Computed values

| compound | case | theory | remark | result |
|---|---|---|---|---|
| α-cristobalite SiO2(101) with 4.9 single Si-OH groups per nm² | reaction O-AlEt2* + H2O + H2O → O-AlEt(OH)* + C2H6 + H2O (co-reactant's ligand exchange; following O-H* + AlEt3 → O-AlEt2* + C2H6; the grafted Al is bonded to one O and one OH of the surface), 1.63 nm² surface cell | ωB97M-V//r²SCAN+rVV10 with a CCSD(T) cluster correction | r2SCAN+rVV10 missed its lab check on barriers | activation barrier (from the adsorbed state) 0.89 eV; transition-state energy (relative to the separated reactants) -0.52 eV; reverse barrier (from the adsorbed products) 2.56 eV; overall barrier (largest rise from any state to a later one, desorption included) 1.17 eV |
| Cl-covered Si(001)-2×1 | reaction GeCl2(g) + Cl* → GeCl3* (insertion in a surface bond) at a surface Si atom, 2.36 nm² cell | HSE06-D3(BJ)//r²SCAN+rVV10 with a ωB97M-V cluster correction | not checked against measurements | activation barrier (from the adsorbed state) 1.11 eV; transition-state energy (relative to the separated reactants) 0.71 eV; reverse barrier 0.96 eV; overall barrier (largest rise from any state to a later one) 1.11 eV |
| H-covered Ge(001)-2×1, with its top layer of Si | reaction H* + H* → H2(g) (recombinative desorption) at the two atoms of one dimer (Si-H and Si-H), 2.56 nm² surface cell | HSE06-D3(BJ)//r²SCAN+rVV10 with a ωB97M-V cluster correction | r2SCAN+rVV10 missed its lab check on barriers | activation barrier 2.84 eV; reverse barrier (from the adsorbed products) 0.63 eV |
| clean (100) surface of TiN | reaction Mo(PhEt)2 → C16H19Mo* + H* (by C-H scission, on the surface's metal atoms; Mo(PhEt)2 = bis(ethylbenzene)molybdenum) at a full inhibitor layer of 3-hexyne (bound by hexyne → C6H9* + ½ H2; 2.8 per nm²), less one molecule per cell,, 1.78 nm² supercell | rev-vdW-DF2//r²SCAN+rVV10 | not checked against measurements; an unconfirmed saddle | activation barrier (from the adsorbed state) 1.52 eV |
| β-Si3N4(0001) with 6.0 × 10¹⁴ cm⁻² OH and 6.0 × 10¹⁴ cm⁻² NH | reaction O-H* + SiMe2(NMe2)2 → O-SiMe2(NMe2)* + HNMe2 (SiMe2(NMe2)2 = bis(dimethylamino)dimethylsilane), 1.50 nm² supercell | optB88-vdW//r²SCAN+rVV10 | r2SCAN+rVV10 missed its lab check on barriers; a lower path may exist; the slab has a lower form | activation barrier (from the adsorbed state) 0.78 eV; transition-state energy (relative to the separated reactants) -0.36 eV |
| amorphous HfO2 surface bearing 6.7 OH groups per nm² | reaction O-H* + Hf(MeCp)2Me2 → O-Hf(MeCp)Me2* + MeCpH (Hf(MeCp)2Me2 = dimethylbis(methylcyclopentadienyl)hafnium) at a full inhibitor layer of bis(dimethylamino)dimethylsilane (bound by SiMe2(NMe2)2 + H* → SiC4H12N* + C2H7N; 1.7 per nm²), 1.19 nm² supercell | rev-vdW-DF2//r²SCAN+rVV10 | not checked against measurements; a higher saddle may lie on the way; a surface atom is drawn up, over an unknown barrier; an unconfirmed saddle; crowded by its periodic images; one patch of a glass that a learned potential made | activation barrier (from the adsorbed state) 3.24 eV |
| bare Cu(111) | reaction RuO4 → RuO4* (between the inhibitors) at a full inhibitor layer of aniline (bound by aniline → C6H6N* + ½ H2; 5.4 per nm²), less one molecule per cell,, 1.48 nm² cell | r²SCAN+rVV10 | not checked against measurements; the adsorbed precursor is ionized, so this holds only at about one per cell; the top may be a constrained point on the way into the layer | activation barrier (from the adsorbed state) 0.87 eV |
| GaN(0001), with OH on three in four of the top Ga atoms and H2O on the rest | reaction O-H* + SiMe3(NMe2) → O-SiMe3* + HNMe2 (first ligand exchange), 1.05 nm² surface cell | RPBE//r²SCAN+rVV10 | r2SCAN+rVV10 missed its lab check on barriers; a lower path may exist; the polar slab has an unscreened field | activation barrier (from the adsorbed state) 1.96 eV; transition-state energy (relative to the separated reactants) 2.30 eV; reverse barrier (from the adsorbed products) 1.87 eV; overall barrier (largest rise from any state to a later one, desorption included) 2.30 eV |